DFT-PBE gives Li2NiO7P2 (Imma) (remark: doubtful) a theoretical lowest direct band-gap energy E_dir of 0.438 eV.